First-principles data

With BLYP, we obtain for CuInGa4Se8 (P-42m, tetragonal) (remark: doubtful: the gap is so narrow that the bands may be crossed or inverted) a calculated bandgap energy of 0.04 eV.
With DFT-PBEsol, we obtain for a sheet of TaS2 a DOS near EF (about ±0.2 eV) of 0.759 states/eV per atom.
With LDA+SOC, we obtain for NiMoSb2 (P6_3/mmc, hexagonal) a DOS near EF (about ±0.2 eV) of 0.487 states/eV per atom.
Calculations on BaCdSbF (P4/nmm, tetragonal) with SevenNet-0 (machine-learned potential) yield a lowest zone-center optical phonon frequency (negative if imaginary) of 37.80 cm-1.
Calculations on GaInPAs (Pmm2, orthorhombic) (external pressure of 2 GPa) with QSGW yield a calculated bandgap energy of 1.64 eV.
Calculations on Co3CuInSb (P3m1, trigonal) with WC yield a net magnetization of 0.19 μB per atom.
With rVV10, we obtain for ErSBr (Pmmn, orthorhombic) (remark: without LO-TO splitting) a highest Γ-point phonon frequency of 292 cm-1.
Calculations on PbNb6S16 (Amm2) (at 4 GPa) with PET-OMat-S (machine-learned potential) yield a volume of 21.7 A^3/atom.